Computed values

Mn substituting for Ag in Ag (Fm-3m) (1 in 27) was studied in LDA, where its lattice constant a equals 3.998 Å, its mean distance from the doped site to its 12 nearest neighbours equals 2.808 Å and its change in volume per atom equals -0.467 %. A (010)-oriented slab of CoFe₃ (thickness ≈ 8 Å, indexed as {110} in the underlying cubic cell) was studied in PBE, where its lattice constant a equals 2.839 Å, its lattice constant b equals 8.057 Å, its mean distance to the nearest neighbour equals 2.427 Å and its height between the outermost atoms equals 6.080 Å. A substitutional carbon impurity at the nitrogen site (CN) (site 2 of 3) in HfN₆Nb₅ (P6̄m2) (5.56% C doping) was studied in PBEsol, where its lattice constant a equals 2.985 Å, its lattice constant c equals 16.47 Å, its mean distance from the doped site to its 6 nearest neighbours equals 2.197 Å and its change in volume per atom equals 0.303 %. A substitutional aluminum impurity at the zinc site (AlZn) (site 1 of 2) in Cd₃MgO₆Zn₂ (P3m1) (1 out of 6) was studied in r2SCAN, where its lattice constant a equals 3.379 Å, its lattice constant c equals 16.92 Å, its mean distance from the doped site to its 4 nearest neighbours equals 1.811 Å and its change in volume per atom equals -0.873 %. Within PBEsol, a substitutional germanium impurity at the aluminum site (GeAl) in ordered Ga₀.₅Al₀.₅P (R3m) (1 out of 7) is found to have a lattice constant a of 3.824 Å, a lattice constant c of 19.36 Å, a mean distance from the doped site to its 4 nearest neighbours of 2.407 Å and a change in volume per atom of -0.577 %. Within PBEsol, a substitutional phosphorus impurity at the carbon site (PC) (next to 4 Si) in C₅NbSi₄ (Cm) (1 out of 25) is found to have a lattice constant a of 5.469 Å, a lattice constant b of 16.07 Å, a lattice constant c of 3.121 Å, a mean distance from the doped site to its 4 nearest neighbours of 2.205 Å and a change in volume per atom of 2.265 %. A two-dimensional structure of Se₂Te₂TiZr was studied in PBE, where its lattice constant a equals 3.766 Å, its lattice constant b equals 6.553 Å and its height between the outermost atoms equals 3.374 Å. Within r2SCAN, PbCl2-type thorium dioxide is found to have a lattice constant a of 6.156 Å, a lattice constant b of 3.765 Å and a lattice constant c of 7.109 Å. In the lab, MgS (Fm-3m) shows a = 5.19 Å (NaCl, 298 K). niningerite (magnesium sulfide) was studied in r2SCAN, where its lattice constant a equals 5.204 Å. Within PBEsol, O₆SnSr₂Ti (I4/m) is found to have a lattice constant a of 5.585 Å and a lattice constant c of 8.030 Å. ScPdZnAl (F-43m) was studied in PBE, where its lattice constant a equals 6.392 Å, its density equals 6.199 g/cm³, its mean distance to the nearest neighbour equals 2.768 Å and its shortest distance between two atoms equals 2.768 Å. Within PBE, Ga2AlAs2Sb (I-4m2) is found to have a lattice constant a of 4.185 Å, a lattice constant c of 17.63 Å, a density of 4.712 g/cm³, a mean distance to the nearest neighbour of 2.536 Å and a shortest distance between two atoms of 2.507 Å.